Calculated properties

We ran r2SCAN on the (111) Heusler SnMnCo2 surface (outermost layer a half-occupied layer of Mn, subsurface Co) and found that its surface relaxation Δz of the outer Mn atoms (relative to the slab center, outward positive) is -0.17 angstrom.

When the (100) spinel Ni3O4 surface (outermost layer a half-occupied layer of Ni, subsurface Ni2O4) is calculated with r2SCAN, the surface relaxation Δz of the outer Ni atoms (relative to the slab center, outward positive) is -1.13 angstrom.

We ran r2SCAN on the (201) surface of Sc2Ni2In (P4/mbm) (ending in Ni over Sc) and found that its surface relaxation Δz of the outer Ni atoms (relative to the slab center, outward positive) is -0.30 angstrom.

We ran r2SCAN on the (111) surface of AgRhF6 (P-1) (ending in 0.5 F (out of AgRhF2) over half a plane of F, half a plane of AgRhF2, half a plane of F, 2 F, AgRhF1.5 (out of AgRhF2) and 2 F) and found that its surface relaxation Δz of the outer F atoms (relative to the slab center, outward positive) is 0.00 angstrom.

We ran r2SCAN on the (100) CrCs2O4 surface (Pnma, #62) (outermost layer Cs, subsurface O) and found that its surface relaxation Δz of the outer Cs atoms (relative to the slab center, outward positive) is -0.26 angstrom.

We ran r2SCAN on the (103) surface of tetragonal BaNi2As2 (I4/mmm) (ending in Ni over As) and found that its surface relaxation Δz of the outer Ni atoms (relative to the slab center, outward positive) is -0.53 angstrom.

We ran r2SCAN on the (21-31) surface of Hg (P6/mmm) (ending in Hg over Hg and Hg) and found that its surface relaxation Δz of the outer Hg atoms (relative to the slab center, outward positive) is -0.49 angstrom.

When the (110) AlHg2AgTe4 surface (I-42m, #121) (outermost layer a half-occupied layer of Hg, subsurface Te) is calculated with r2SCAN+rVV10, the surface relaxation Δz of the outer Hg atoms (relative to the slab center, outward positive) is -0.98 angstrom.

When the (11-3) double perovskite IrZnLa2O6 surface (outermost layer O, subsurface 3 O) is calculated with r2SCAN, the surface relaxation Δz of the outer O atoms (relative to the slab center, outward positive) is -0.34 angstrom.

We ran r2SCAN on the (010) alpha-GdB3O6 surface (outermost layer 2 B, subsurface 2 O) and found that its surface relaxation Δz of the outer B atoms (relative to the slab center, outward positive) is -0.39 angstrom.

We ran r2SCAN on the (001) scheelite-type HfSiO4 surface (I41/a, #88) (outermost layer 2 O, subsurface HfSi) and found that its surface relaxation Δz of the outer O atoms (relative to the slab center, outward positive) is 0.03 angstrom.

We ran r2SCAN+U on the (11-20) Mo7La7O30 surface (R-3, #148) (outermost layer O, subsurface O and La) and found that its surface relaxation Δz of the outer O atoms (relative to the slab center, outward positive) is -0.10 angstrom.

We ran r2SCAN on the (010) Sr2P2S6 surface (P21/c, #14) (outermost layer S, subsurface S) and found that its surface relaxation Δz of the outer S atoms (relative to the slab center, outward positive) is -0.06 angstrom.

When the (10-11) AuPd2Sr6 surface (P-31m, #162) (outermost layer Sr, subsurface Sr and Pd) is calculated with r2SCAN, the surface relaxation Δz of the outer Sr atoms (relative to the slab center, outward positive) is -0.16 angstrom.

We ran r2SCAN on the (10-14) surface of Ba4Ir3TaO12 (R-3m) (ending in half a plane of Ba2O2 over Ir) and found that its surface relaxation Δz of the outer Ba atoms (relative to the slab center, outward positive) is -0.12 angstrom and its surface relaxation Δz of the outer O atoms (relative to the slab center, outward positive) is 0.09 angstrom.

When the (010) surface of BaCaGeS4 (P21/m) (ending in half a plane of S over BaCaGeS2 and 2 S) is calculated with r2SCAN+rVV10, the surface relaxation Δz of the outer S atoms (relative to the slab center, outward positive) is -0.17 angstrom.